First-principles data

## monoclinic Cu2AlGaS2Se2 (space group C2)
DFT-HSE06 results
computed band gap: 2.18 eV

## Ga2Al2As3Sb (space group Fmm2)
DFT-HSE06 results
computed band gap: 1.33 eV

## Rb2H2Se (space group C2/c)
DFT-r2SCAN results
computed band gap: 3.56 eV

## trigonal Ag2Sn3 (space group P-3m1)
AM05 results
computed band gap: 0.00 eV

## tetragonal Si3GeSn2 (space group I-4m2), +3% biaxial strain in the (001) plane, other dimensions held
DFT-HSE06 results
computed band gap: 0.54 eV

## L1₂-ordered Pt3Ag, +2% uniaxial strain along [110]
WC+SOC results
computed band gap: 0.00 eV

## BeSnPAs (space group I212121)
LMBJ results
computed band gap: 1.26 eV

## Rb3WS4 (space group I-43m)
DFT-r2SCAN results
computed band gap: 0.00 eV

## rhombohedral RbAsTe2 (space group R3m)
evGW@r2SCAN results
computed band gap: 1.44 eV

## rhombohedral InGa3P3As (space group R3m), -1.5% biaxial strain in the (0001) plane, other dimensions held
r2SCAN0 results
computed band gap: 2.20 eV

## SrPd2Au4 (space group I4/mmm)
DFT-HSE06 results
computed band gap: 0.00 eV

## SnGeSi6 (space group Amm2)
DFT-HSE06 results
computed band gap: 0.60 eV

## tetragonal Zn2SnSe4 (space group I-4), at 6 GPa
DFT-PBEsol results
computed band gap: 0.79 eV

## tetragonal Al5AsSb4 (space group I-4), at 1.5 GPa
M06-HF results
computed band gap: 5.50 eV

## ullmannite-type IrBiSe
DFT-HSE06 results
computed band gap: 1.19 eV

## ZrO2 (space group P42/nmc), +2% uniaxial strain along [001]
DFT-PBEsol results
computed band gap: 4.08 eV
observed: unstrained ZrO2 (tetragonal, P42/nmc): band gap = 5.8 eV

## triclinic Ag2Mg2In2TeSe5 (space group P1)
PBEsol+D3(BJ) results
computed band gap: 0.18 eV

## NiCuSn4 (space group P4/mmm), +3.6% shear strain between [110] and [001]
rSCAN results
computed band gap: 0.00 eV

## monoclinic LaNi (space group P21/m)
DFT (LDA) results
computed band gap: 0.00 eV
observed: LaNi (Cmcm): band gap = 0 eV (a metal, no gap)

## tetragonal Cu3AgCl4 (space group I-42m), +0.8% biaxial strain in the (001) plane
DFT (LDA) results
computed band gap: 0.28 eV

## CaZrIr2Al (space group I-4m2)
DFT-HSE06 results
computed band gap: 0.00 eV

## monoclinic SiSTe (space group P21/c)
DFT (LDA) results
computed band gap: 1.76 eV

## cubic IrRhZnAl (space group F-43m), -1.6% biaxial strain in the (110) plane
DFT-HSE06 results
computed band gap: 0.00 eV

## Mg2YPd2 (space group I4/mmm), on the lattice of Mg2YNi2
DFT-PBEsol results
computed band gap: 0.00 eV